formula; symmetry; system; method; remark; result
Pt₃Ni₄; Cm; spin polarization neglected; LDA (VWN); doubtful: it includes the strain energy of another functional's geometry; total energy relative to the FM-initialised calculation 11.41 meV per Ni atom
CsLiO; P6₃/mmc; -; MACE-MPA-0 (machine-learned potential); -; K0 36 GPa